Calculated properties

VW4Si10 (vanadium tungsten silicide) (I4/mmm), pressure: 4 GPa | DFT-LDA | density of states within about 0.4 eV of the Fermi level 0.210 states/eV per atom
HfVTiN3 (P-3m1), P-3m1 order with 33% unlike pairs | DFT (PBEsol) | density of states within about 0.4 eV of the Fermi level 0.517 states/eV per atom | energy relative to the P3m1 order 1.093 meV/atom
μ-Ta7Fe6, (0001) in-plane biaxial strain of +1.6% | DFT (PBE) | density of states within about 0.4 eV of the Fermi level 1.050 states/eV per atom | spin polarisation near the Fermi level -12.65 % | largest spin moment on one atom 1.241 μB
Fe-Mn-Pt-Ni compound FeMnPtNi (Pmmm), (001) in-plane biaxial strain of +1% | DFT (PBEsol) | density of states within about 0.4 eV of the Fermi level 0.917 states/eV per atom | largest spin moment on one atom 3.135 μB | energy relative to the unstrained cell 1.918 meV/atom | mean in-plane stress, positive in tension 2.465 GPa
cubic iron(II,III) oxide, ε_[001] = +1%, uniaxial | DFT-LDA | density of states within about 0.4 eV of the Fermi level 0.533 states/eV per atom | spin polarisation near the Fermi level -60.29 % | largest spin moment on one atom 3.416 μB [measured: unstrained Fe3O4 (Fd-3m): ordered moment = 3.82 μB (for Fe, A site, polarized neutron diffraction)]
MnFe7B4 (manganese iron boride) (Cmm2) | DFT (PBEsol) | density of states within about 0.4 eV of the Fermi level 0.933 states/eV per atom | spin polarisation near the Fermi level 2.04 % | largest spin moment on one atom 1.719 μB
ScAl2B3N6 (P-6m2) | rVV10 | density of states within about 0.4 eV of the Fermi level 0.125 states/eV per atom
Au-Ag-In-Sn compound AuAg9InSn (P4mm), ε_[001] = +1%, uniaxial | DFT (PBEsol) | density of states within about 0.4 eV of the Fermi level 0.286 states/eV per atom | energy relative to the unstrained cell 0.199 meV/atom | uniaxial stress, positive in tension 0.192 GPa
TaV2WO8 (tantalum vanadium tungsten oxide) (Cmm2), with the lattice vectors of TaNb2WO8 | RPBE | density of states within about 0.4 eV of the Fermi level 0.382 states/eV per atom | spin polarisation near the Fermi level 37.00 % | largest spin moment on one atom 1.699 μB
Hf3V2Se8Te2 (P3m1) | PBE+D3(BJ) | density of states within about 0.4 eV of the Fermi level 0.482 states/eV per atom | spin polarisation near the Fermi level 55.08 % | largest spin moment on one atom 1.335 μB
WRuIr2O8 (Cmmm) | DFT (r2SCAN) | density of states within about 0.4 eV of the Fermi level 0.346 states/eV per atom
InGe2TaTe8 (Cm), +1.5% [010] uniaxial strain, lateral dimensions fixed | optB88-vdW | density of states within about 0.4 eV of the Fermi level 0.329 states/eV per atom
Nb4S3Se5 (P3m1), (0001) in-plane biaxial strain of +1.5% | DFT (r2SCAN) (remark: doubtful: the average over energy may be far from the value at the Fermi level itself, and can even change the other way) | density of states within about 0.4 eV of the Fermi level 0.698 states/eV per atom
Sc2Ge3Te6 (R3m), (0001)-plane biaxial strain: +2%, cell clamped out of plane | rVV10 | density of states within about 0.4 eV of the Fermi level 0.267 states/eV per atom
W-Al compound WAl5 (P6322) | DFT (r2SCAN) | density of states within about 0.4 eV of the Fermi level 0.165 states/eV per atom
NaNbOH3 (P-1) | DFT (r2SCAN) | density of states within about 0.4 eV of the Fermi level 0.137 states/eV per atom
Sc-Ir-Co compound Sc4Ir7Co (C2/m), ε_[001] = +2.4%, uniaxial | DFT (r2SCAN) | density of states within about 0.4 eV of the Fermi level 0.796 states/eV per atom
Si3C2Ge (P3m1), at 6 GPa | DFT (PBE) | density of states within about 0.4 eV of the Fermi level 0.183 states/eV per atom
WNiSi (tungsten nickel silicide) (Amm2) | revPBE | density of states within about 0.4 eV of the Fermi level 0.611 states/eV per atom
Pt3NiSi8 (Cmmm), at 5 GPa | DFT (PBEsol) | density of states within about 0.4 eV of the Fermi level 0.293 states/eV per atom
MoPt2Si3 (molybdenum platinum silicide) (Pmc21), (001) in-plane biaxial strain of +2% | DFT (PBEsol) | density of states within about 0.4 eV of the Fermi level 0.215 states/eV per atom | energy relative to the unstrained cell 14.91 meV/atom | mean in-plane stress, positive in tension 7.917 GPa
Hf4AlN3 (hafnium aluminum nitride) (P63/mmc), (0001) in-plane biaxial strain of +1% | DFT (PBE) | density of states within about 0.4 eV of the Fermi level 0.221 states/eV per atom
Hf4Co7Ge6 (hafnium cobalt germanide) (Im-3m), (110) in-plane biaxial strain of +2.4% | DFT (PBEsol) (remark: doubtful: the average over energy may be far from the value at the Fermi level itself, and can even change the other way) | density of states within about 0.4 eV of the Fermi level 0.482 states/eV per atom
HfWN2 (hafnium tungsten nitride) (P-6), (0001) in-plane biaxial strain of -1.5% | DFT (PBE) | density of states within about 0.4 eV of the Fermi level 0.153 states/eV per atom | energy relative to the unstrained cell 10.38 meV/atom | mean in-plane stress, positive in tension -9.604 GPa